Simulation summary

We ran r2SCAN on Al3PtPd3Si in R3 and found that its mean imaginary dielectric constant ε₂ due to interband transitions at wavelengths of 800 to 2500 nm is 15.
When Ga8Pt6Ge in R-3 is calculated with r2SCAN, the mean imaginary dielectric constant ε₂ due to interband transitions at wavelengths of 800 to 2500 nm is 28.
We ran r2SCAN on SnY4SeS2 in P2/m and found that its mean imaginary dielectric constant ε₂ due to interband transitions at wavelengths of 800 to 2500 nm is 16.
When MgRh2Sn in P4/mmm is calculated with r2SCAN, the mean imaginary dielectric constant ε₂ due to interband transitions at wavelengths of 800 to 2500 nm is 30.
When HfPd14In in P4/mmm is calculated with r2SCAN, the mean imaginary dielectric constant ε₂ due to interband transitions at wavelengths of 800 to 2500 nm is 46.
When Ru3W in Imm2 is calculated with r2SCAN, the mean imaginary dielectric constant ε₂ due to interband transitions at wavelengths of 800 to 2500 nm is 57.
When IrTbSi3 in I4mm is calculated with r2SCAN, the mean imaginary dielectric constant ε₂ due to interband transitions at wavelengths of 800 to 2500 nm is 27.
When MnPt3 in P63/mmc is calculated with r2SCAN, the mean imaginary dielectric constant ε₂ due to interband transitions at wavelengths of 800 to 2500 nm is 40.
We ran r2SCAN on HgBa in Pm-3m and found that its mean imaginary dielectric constant ε₂ due to interband transitions at wavelengths of 800 to 2500 nm is 22.
When Bi4TiHf in I422 is calculated with r2SCAN+rVV10, the mean imaginary dielectric constant ε₂ due to interband transitions at wavelengths of 800 to 2500 nm is 43.
When Ni4Rh3 in I4/mmm is calculated with r2SCAN, the mean imaginary dielectric constant ε₂ due to interband transitions at wavelengths of 800 to 2500 nm is 62.
When Fe2RhPt in P4/mmm is calculated with r2SCAN, the mean imaginary dielectric constant ε₂ due to interband transitions at wavelengths of 800 to 2500 nm is 39.
When Sn3Ca7O2 in Cmmm is calculated with r2SCAN, the mean imaginary dielectric constant ε₂ due to interband transitions at wavelengths of 800 to 2500 nm is 10.
When IrRh2Mn in P4/mmm is calculated with r2SCAN, the mean imaginary dielectric constant ε₂ due to interband transitions at wavelengths of 800 to 2500 nm is 83.
When Ru2Sc2Y in P4/mbm is calculated with r2SCAN, the mean imaginary dielectric constant ε₂ due to interband transitions at wavelengths of 800 to 2500 nm is 40.
When Ni2LaBaSb2 in P-3m1 is calculated with r2SCAN+rVV10, the mean imaginary dielectric constant ε₂ due to interband transitions at wavelengths of 800 to 2500 nm is 18.
We ran r2SCAN on SnRu5Sc2B2 in P4/mbm and found that its mean imaginary dielectric constant ε₂ due to interband transitions at wavelengths of 800 to 2500 nm is 35.
When TiZrCSe in P-6m2 is calculated with r2SCAN, the mean imaginary dielectric constant ε₂ due to interband transitions at wavelengths of 800 to 2500 nm is 33.
When Pt2RhCo in Cmmm is calculated with r2SCAN, the mean imaginary dielectric constant ε₂ due to interband transitions at wavelengths of 800 to 2500 nm is 57.
We ran r2SCAN+rVV10 on Ba2LaAl2Sb4 in C2/m and found that its mean imaginary dielectric constant ε₂ due to interband transitions at wavelengths of 800 to 2500 nm is 6.2.
When AuNi2Ba2 in Immm is calculated with r2SCAN, the mean imaginary dielectric constant ε₂ due to interband transitions at wavelengths of 800 to 2500 nm is 26.
We ran r2SCAN on Al5AuNiLa in Imm2 and found that its mean imaginary dielectric constant ε₂ due to interband transitions at wavelengths of 800 to 2500 nm is 23.
We ran r2SCAN on Al2Pd5U in I4/mmm and found that its mean imaginary dielectric constant ε₂ due to interband transitions at wavelengths of 800 to 2500 nm is 26.
When Zr2Zn2Al in P4/mbm is calculated with r2SCAN, the mean imaginary dielectric constant ε₂ due to interband transitions at wavelengths of 800 to 2500 nm is 30.